{"formula": "L12 NiAu3", "sg": "Pm-3m, no. 221", "case": "(111) facet, slab thickness = 6.9 Å", "xc": "EAM (force field)", "γ_surf [J m-2]": 1.04}